Computed values

Q: What does r²SCAN+rVV10 give for the reaction Si-O + HF → Si-F + H-O of one molecule with one Si-O bond in amorphous SiO2 of low density (at one 1.62 Å bond picked as typical, with the attacked Si bonded to 4 O, and the leaving O to 2 Si at an angle of 129° to the bond, at the transition state) (remark: the glass is a bond-switching model)?
A: The partial charge of the attacked silicon from Bader analysis is 3.27 e, the q_Bader(leaving O) is -1.57 e, the partial charge (Bader) on the molecule's F is -0.80 e and the Bader effective charge of the H atom that undergoes transfer is 0.70 e.

Task: estimate the r²SCAN+rVV10 result for the reaction Si-Si + NH3 → Si-NH2 + H-Si of one molecule with one Si-Si bond in a-SiC:H with 42 at.% H (modeled as Si40C44H60) (at one 2.39 Å bond picked for a low transition state, with the attacked Si bonded to 2 C and 2 Si, and the leaving Si to 1 H, 2 C and 1 Si at angles of 98°, 116° and 116° to the bond, with the molecule beside it, before it reacts) (remark: the glass is a bond-switching model).
Answer: partial charge of the attacked silicon from Bader analysis 1.69 e, q_Bader(leaving Si) 1.98 e, partial charge (Bader) on the molecule's N -1.22 e and Bader effective charge of the H atom that undergoes transfer 0.40 e